zinc-blende ZnO, Pb_Zn center, 6.25% Pb-doped by DFT-HSE06 → calculated widest gap near the Fermi level 2.239 eV, calculated gap between filled and empty levels 2.239 eV; vs experiment: undoped ZnO (zinc blende, F-43m): band gap = 3.27 eV
ordered Ta0.5Nb1.5O5 (No. 1), Va_O× center (site 10 of 10), 28 atoms per supercell by HISS → calculated widest gap near the Fermi level 2.606 eV, calculated gap between filled and empty levels 1.550 eV
marrite (AgPbAsS3), P_S center (3-fold site), 1-in-12 replacement by DFT-HSE06 → calculated widest gap near the Fermi level 1.287 eV, calculated gap between filled and empty levels 0.000 eV
Zn6SeTe5 (No. 8), Va_Te× center (site 5 of 5), 36 atoms per supercell by LC-ωPBE → calculated widest gap near the Fermi level 6.657 eV, calculated gap between filled and empty levels 6.657 eV
Tl2SnTe5 (No. 69), Te_Tl× center (next to 12 Te and 2 Tl), 32 atoms per supercell by DFT-HSE06 → calculated widest gap near the Fermi level 0.609 eV, calculated gap between filled and empty levels 0.000 eV; vs experiment: undoped Tl2SnTe5 (phase not stated): band gap = 0.25 eV (Seebeck curve shape)
CuBSSe (I212121), Si substituting for B, 1 in 10 by DFT-PBEsol → calculated widest gap near the Fermi level 1.329 eV, calculated gap between filled and empty levels 0.000 eV
Sc2MnS4 (No. 12), N_S center (4-fold site), 1-in-16 replacement by DFT (LDA) → calculated widest gap near the Fermi level 0.272 eV, calculated gap between filled and empty levels 0.000 eV
Li2MgGeS4 (No. 82) by DFT-PBEsol → calculated widest gap near the Fermi level 2.828 eV, calculated gap between filled and empty levels 2.828 eV